Computed values

Bi2SF4 in No. 136; r²SCAN; electron mass (in the ab plane) 0.17 m_e; electron mass (along c) 0.29 m_e
Ce2LaCs3Te6 in No. 12; r2SCAN+rVV10; electron mass (along b) 17 m_e; electron mass (along a) 17 m_e
RaLi4As2 in No. 166; r²SCAN; electron mass (in the ab plane) 0.46 m_e; electron mass (along c) 0.33 m_e
C7H14Br2O3 in Pmn21; r2SCAN+rVV10; electron mass (along a) 0.96 m_e; electron mass (along c) 1.6 m_e
C8H9N3O2 in P-1; r2SCAN+rVV10; electron mass (at 7° from a) 4.0 m_e; electron mass (at 15° from b) 22 m_e; electron mass (at 14° from the normal to the ab plane) 32 m_e
SnK2I2Cl2 in No. 12; r2SCAN+rVV10; electron mass (along b) 0.25 m_e; electron mass (at 2° from c) 1.1 m_e; electron mass (at 2° from the normal to the bc plane) 5.8 m_e
RhTlRbF6 in No. 149; r²SCAN; electron mass (in the ab plane) 18 m_e
SnZrSe4 in No. 44; r2SCAN+rVV10; electron mass (along b) 0.15 m_e; electron mass (along a) 1.6 m_e
BiCsGeS4 in No. 14; r2SCAN+rVV10; electron mass (at 8° from a) 0.38 m_e; electron mass (along b) 0.54 m_e; electron mass (at 8° from the normal to the ab plane) 3.8 m_e
IrSeBr in No. 156; r2SCAN+rVV10; electron mass (in the ab plane) 1.0 m_e; electron mass (along c) 0.76 m_e
C2H6N4S2 in C2/c; r2SCAN+rVV10; electron mass (at 18° from the normal to the bc plane) 2.0 m_e; electron mass (along b) 6.8 m_e; electron mass (at 18° from c) 7.5 m_e
ZnCdBa2Sb2F2 in No. 115; r2SCAN+rVV10; electron mass (in the ab plane) 0.13 m_e; electron mass (along c) 4.2 m_e
PtRhSbO6 in P-31c; r²SCAN; electron mass (in the ab plane) 1.4 m_e; electron mass (along c) 1.1 m_e
AgCeNaSe3 in No. 11; r2SCAN+rVV10; electron mass (along b) 50 m_e
PrK2Br5 in No. 62; r2SCAN+rVV10; electron mass (along a) 1.5 m_e; electron mass (along b) 3.0 m_e; electron mass (along c) 5.7 m_e
ZrLa2O5 in No. 62; r²SCAN; electron mass (along a) 1.4 m_e; electron mass (along b) 2.4 m_e; electron mass (along c) 30 m_e
KLiBe2As2 in P-3m1; r²SCAN; electron mass (in the ab plane) 0.55 m_e; electron mass (along c) 0.87 m_e
Al2Sn2S5 in Pna21; r²SCAN; electron mass (along b) 0.47 m_e; electron mass (along c) 0.54 m_e; electron mass (along a) 4.2 m_e
Ag3SbF12 in No. 2; r²SCAN; electron mass (along c) 0.25 m_e; electron mass (at 6° from the normal to the ac plane) 6.6 m_e; electron mass (at 8° from the normal to the bc plane) 20 m_e
NbBr5 in P-1; r2SCAN+rVV10; electron mass (at 11° from the normal to the ab plane) 2.7 m_e; electron mass (at 7° from a) 6.7 m_e; electron mass (at 27° from [110]) 14 m_e
PdZnLa2O6 in No. 148; r²SCAN; electron mass (in the ab plane) 1.5 m_e; electron mass (along c) 1.1 m_e
La2ZnZrO6 in R-3; r²SCAN; electron mass (in the ab plane) 3.5 m_e; electron mass (along c) 2.3 m_e
CsK2HgCl5 in Immm; r2SCAN+rVV10; electron mass (along a) 0.50 m_e; electron mass (along b) 0.82 m_e; electron mass (along c) 1.3 m_e
AlH3 in No. 58; r²SCAN; electron mass (along a) 0.44 m_e; electron mass (along c) 0.71 m_e; electron mass (along b) 0.75 m_e